At the r2SCAN meta-GGA level, Ga3PdSr4 in Pmm2 shows a shear modulus G of 17.3 GPa, a Young's modulus of 44.3 GPa, a Poisson coefficient of 0.28, a calculated density of 4.56 g/cm3, a B of 33.2 GPa and an elastic anisotropy (universal index) of 0.66. At the r2SCAN meta-GGA level, Ag2AuBa in R3m shows a shear modulus G of 19.6 GPa, a Young's modulus of 51.8 GPa, a Poisson coefficient of 0.32, a calculated density of 8.50 g/cm3, a B of 47.0 GPa and an elastic anisotropy (universal index) of 1.1. At the r2SCAN meta-GGA level, MnSe4SnZn in Imma shows a shear modulus G of 25.8 GPa, a Young's modulus of 68.1 GPa, a Poisson coefficient of 0.32, a calculated density of 5.54 g/cm3, a B of 62.1 GPa and an elastic anisotropy (universal index) of 0.91. At the r2SCAN meta-GGA level, Y4Si3 in I-43d shows a shear modulus G of 47.4 GPa, a Young's modulus of 117 GPa, a Poisson coefficient of 0.23, a calculated density of 4.30 g/cm3, a B of 72.9 GPa and an elastic anisotropy (universal index) of 0.28. According to r2SCAN meta-GGA, ScRhIn in P-62m has a shear modulus G of 34.1 GPa, a Young's modulus of 93.4 GPa, a Poisson coefficient of 0.37, a calculated density of 7.82 g/cm3, a B of 115 GPa and an elastic anisotropy (universal index) of 0.90. At the r2SCAN+rVV10 level, C10H16CdN6NiO2 in C2/c shows a shear modulus G of 5.6 GPa, a Young's modulus of 15.1 GPa, a Poisson coefficient of 0.36, a calculated density of 1.90 g/cm3, a B of 15.4 GPa and an elastic anisotropy (universal index) of 2.0. According to r2SCAN meta-GGA, Hf2ZrPdCu2Al3 in Amm2 has a shear modulus G of 79.4 GPa, a Young's modulus of 201 GPa, a Poisson coefficient of 0.27, a calculated density of 8.47 g/cm3, a B of 144 GPa and an elastic anisotropy (universal index) of 0.38. At the r2SCAN meta-GGA level, Mo2Rh in I4/mmm shows a shear modulus G of 73.9 GPa, a Young's modulus of 204 GPa, a Poisson coefficient of 0.38, a calculated density of 10.9 g/cm3, a B of 280 GPa and an elastic anisotropy (universal index) of 9.2. According to r2SCAN meta-GGA, Ba3InSn8 in P3m1 has a shear modulus G of 16.7 GPa, a Young's modulus of 40.5 GPa, a Poisson coefficient of 0.21, a calculated density of 6.41 g/cm3, a B of 23.2 GPa and an elastic anisotropy (universal index) of 0.16. At the r2SCAN meta-GGA level, BaGeV2O8 in P-3 shows a shear modulus G of 37.4 GPa, a Young's modulus of 85.1 GPa, a Poisson coefficient of 0.14, a calculated density of 4.27 g/cm3, a B of 37.4 GPa and an elastic anisotropy (universal index) of 0.65. At the r2SCAN meta-GGA level, BiCSc4Si in Cmcm shows a shear modulus G of 52.4 GPa, a Young's modulus of 131 GPa, a Poisson coefficient of 0.25, a calculated density of 5.01 g/cm3, a B of 87.0 GPa and an elastic anisotropy (universal index) of 0.90. According to r2SCAN meta-GGA, HfMn2Ni9 in P4/mmm has a shear modulus G of 94.0 GPa, a Young's modulus of 241 GPa, a Poisson coefficient of 0.28, a calculated density of 9.66 g/cm3, a B of 186 GPa and an elastic anisotropy (universal index) of 0.71. According to r2SCAN+rVV10, CoGeTe3 in R-3 has a shear modulus G of 20.5 GPa, a Young's modulus of 52.1 GPa, a Poisson coefficient of 0.27, a calculated density of 6.65 g/cm3, a B of 26.7 GPa and an elastic anisotropy (universal index) of 7.0. At the r2SCAN+U level, Cu2Mn3O24P6Sn in P1 shows a shear modulus G of 46.2 GPa, a Young's modulus of 123 GPa, a Poisson coefficient of 0.33, a calculated density of 3.76 g/cm3, a B of 117 GPa and an elastic anisotropy (universal index) of 0.66. At the r2SCAN meta-GGA level, PtSnTi6 in Pm-3 shows a shear modulus G of 69.0 GPa, a Young's modulus of 178 GPa, a Poisson coefficient of 0.29, a calculated density of 7.44 g/cm3, a B of 142 GPa and an elastic anisotropy (universal index) of 0.11. At the r2SCAN meta-GGA level, AlNbNi6 in P-6m2 shows a shear modulus G of 89.5 GPa, a Young's modulus of 236 GPa, a Poisson coefficient of 0.32, a calculated density of 8.52 g/cm3, a B of 218 GPa and an elastic anisotropy (universal index) of 0.43.